Calculated properties

SevenNet-0 (machine-learned potential) run on tetragonal NbWAl6 (P4/mmm, tetragonal), neutral Al-site vacancy (V_Al) (next to 8 Al, 2 Nb and 2 W), 32-atom cell, chemical potentials of the pure elements finished: formation energy = 1.24 eV
r²SCAN run on orthorhombic Sn5Ge11 (Pmm2, orthorhombic), neutral Sn-site vacancy (V_Sn) (site 1 of 3), 32-atom supercell, Sn-rich conditions (remark: doubtful: it includes the strain energy of another functional's geometry) finished: formation energy = 2.76 eV
SCAN run on SnSi3Ge4 (Amm2), neutral Si-on-Sn antisite, under -2% of biaxial strain in the (001) plane, 32-atom cell, from the pure elements (remark: doubtful: it includes the strain energy of another functional's geometry) finished: formation energy = -0.33 eV
LDA run on orthorhombic C (Fmmm, orthorhombic), neutral O at an interstitial site (O_i), 48-atom cell, chemical potentials of the pure elements (remark: doubtful: it includes the strain energy of another functional's geometry) finished: formation energy = 0.95 eV
PBEsol run on WS2, neutral W vacancy in a sheet, 36-atom cell, W-rich (remark: doubtful: it includes the strain energy of another functional's geometry) finished: formation energy = 6.96 eV
PBEsol run on tetragonal Ba2NbTiO6 (P4/mmm, tetragonal), neutral Ba-site vacancy (V_Ba), 30-atom cell, chemical potentials of the pure elements finished: formation energy = 4.00 eV
PBEsol run on ZrTi3N4 (Pm-3m), neutral N vacancy (next to 6 Ti), 32-atom cell, from the pure elements finished: formation energy = 2.64 eV
PBE+D3(BJ) run on trigonal MgZnO2 (P3m1, trigonal), neutral Mg antisite on the Zn site (Mg_Zn), 36-atom cell, chemical potentials of the pure elements (remark: doubtful: it includes the strain energy of another functional's geometry) finished: formation energy = -2.31 eV